We ran r²SCAN on tetragonal WSc (P4/nmm, No. 129) and found that its volume is 20.3 Å³/atom.